Calculated properties

| Formula | Symmetry | Case | Functional | Remark | Net spin on all the Ga atoms [electrons] | Net spin on all the In atoms [electrons] | Net spin on all the O atoms [electrons] | Net spin on all the S atoms [electrons] | Net spin on all the Zn atoms [electrons] |
|---|---|---|---|---|---|---|---|---|---|
| InGaZnO4 | P2/m | S on O's site, Ga and Zn ordered in rows, charge +3, spin 1/2, on the O site with 3 In and 1 Zn at a mean 2.12 Å, about C1 symmetry | PBEsol on HSE06 geometries | this charge is never the stable one | 0.00 | 0.02 | 0.48 | 0.44 | 0.05 |